DFT results

Within DFT-PBEsol, Hf3MoW2N6 (P-62m) is found to have a ΔE_f of -1.02 eV per atom.

Within DFT-PBE, the (001) face of ordered Sn₀.₂₅Si₀.₂₅Ge₀.₅ (#12) (H-capped slab of thickness 7.1 Å) is found to have a nucleus-to-nucleus film thickness excluding hydrogen atoms of 6.667 Å and a d_min (non-H atoms only) of 2.411 Å.

Within PBE+D3, the Nᵢ⁰ defect in ZnCu₂ (#139) (27-atom simulation cell) is found to have an average DOS within approximately ±0.4 eV of the Fermi level of 0.275 states/eV per atom.

Within DFT-PBEsol, a neutral Sc vacancy (site 1 of 2) in Sc3AlN4 (Pmmm) (under +0.75% of biaxial strain in the (100) plane ({110} on the underlying cubic axes), 32-atom cell) (remark: doubtful) is found to have a total magnetization of the cell of 0.444 μB and a largest atomic spin magnetic moment of 0.063 μB.

The (112̄0) face of HgCd₂S₂Te (#156) (thickness t = 6.4 Å) was studied in DFT-r2SCAN, where its surface energy σ equals 0.29 J m-2.

The V_Mg⁰ defect (next to 2 Ge and 10 Mg) in Mg₅Ge (#155) (24-atom simulation cell) was studied in DFT-PBE, where its average DOS within approximately ±0.4 eV of the Fermi level equals 0.443 states/eV per atom.

Within DFT-PBEsol, a (11-20) film of CoAg (about 8 Å thick, with Al for the outermost Ag) is found to have a net magnetic moment μ of 0.81 μB per atom.

The (110) surface of B2 WMo (Pm-3m) (4.5 Å film) was studied in EAM (force field), where its surface energy σ equals 2.37 J m-2.

TiZr₂HfSi₄ (#6) was studied in DFT-PBE, where its ΔE_f equals -0.85 eV per atom.

Cu3TaSeS3 (R3m) was studied in DFT-r2SCAN, where its D_calc equals 5.349 g/cc, its mean nearest-neighbour distance equals 2.333 Å, its length of lattice vector a equals 7.900 Å, its cell length c equals 9.421 Å, its average distance between S and its 4 nearest neighbours equals 2.336 Å and its average distance between Se and its 4 nearest neighbours equals 2.475 Å.

Within PET-OMat-S (machine-learned potential), AlGa₂In₃P₆ (#6) is found to have a polycrystalline shear modulus in the Voigt-Reuss-Hill approximation of 37.16 GPa, a modulus of elasticity (Hill average) of 94.41 GPa, a frequency of the highest optical mode at Γ in the computed cell of 399.7 1/cm, an energy relative to the composition-weighted average of Ga₅AlP₆ and In₅AlP₆ in their Pm forms of 12.86 meV atom⁻¹, a Poisson's ratio from the Hill-averaged bulk and shear moduli of 0.270 and an empirically predicted hardness H_V of 5.611 GPa.

Within DFT-r2SCAN, the Liᵢ⁰ defect in AlGaS₃ (#2) (supercell size: 30 atoms, reference: pure elements) (remark: doubtful: it includes the strain energy of another functional's geometry) is found to have a formation enthalpy of -0.59 eV.

Within DFT-PBEsol, the (101) surface of Ce2BiO2 (I4/mmm) (3.8 Å film) is found to have a spin polarization near E_F of 91.86 % and a largest atomic spin magnetic moment of 0.561 μB.

A (010) film of FeB (with a thickness of about 7 Å) was studied in DFT-PBE (remark: doubtful), where its net magnetic moment μ equals 0.62 μB per atom.

In₄Ni₈ReMn₃ (#221) was studied in DFT-PBE, where its atomic volume equals 14.0 Å³ per atom.

Within PBE+D3(BJ), the (110) face of L21 InCu₂Lu (thickness t = 7.0 Å) (remark: doubtful: it includes the strain energy of another functional's geometry) is found to have a surface energy σ of 1.71 J m-2.